IrCo₂Ni [P-6m2, hexagonal] | r²SCAN+rVV10 (remark: doubtful: it includes the strain energy of another functional's geometry) | ΔEf: 0.1 eV per atom
Mg2Cd4Hg2AsTe7 [P1], middle pair | r²SCAN | pairwise interaction energy ΔE_int (positive = repulsive): -0.030 eV